{"compound": "vacuum-separated HfO2 (101) slab containing 8 cation planes and constructed from the non-centrosymmetric orthorhombic structure (space group Pca2_1)", "system": "polar direction c, 36 Å² surface cell with 2 H⁺ attached to the negative face and 2 OH⁻ to the positive face", "method": "r2SCAN+rVV10", "remark": "not checked against measurements; includes the effect of the field from its faces' net charge", "surface excess stress per side of the slab, parallel to the 5.01 Å cell axis (negative if compressive) [N/m]": 1.17, "half the slab's total excess 2D stress perpendicular to the 5.01 Å lattice vector (tensile positive) [N/m]": 6.03, "absolute excess shear stress per surface along the 5.01 Å lattice vector [N/m]": 1.94}